DFT results

compound & system & theory & remark & Ge(central)–Ge(leaving) Wiberg index & IAO charge on the central Ge atom [e] & IAO-derived partial atomic charge on the Ge being displaced [e] & bond order (Wiberg) of the nascent Ge–O bond \\
\hline
transition state in the aqueous oxidation of the Ge-Ge bond of GeH-Ge at a corner of a ten-atom cage cut from germanium and capped with H, as on a (111) face (a cluster model of germanium) by H2O2 & 3 further explicit waters, etchant at 1 mol/L, one-step oxidation; at this point: 2 Ge-O bonds form, Ge-Ge breaks, O-O breaks and 4 H transfers & ωB97M-V/SMD//B3LYP-D4 & probably too high, as this functional overestimates saddles with a long O-O bond & 0.67 & 0.15 & 0.28 & 0.24 \\